Computed values

r²SCAN gives Hf3Si2 (#127) an avg. Bader charge (Hf) of 1.13 e and an avg. Bader charge (Si) of -1.70 e.
r²SCAN predicts that Ni2Ru (#12) has an avg. Bader charge (Ni) of 0.02 e and an avg. Bader charge (Ru) of -0.04 e.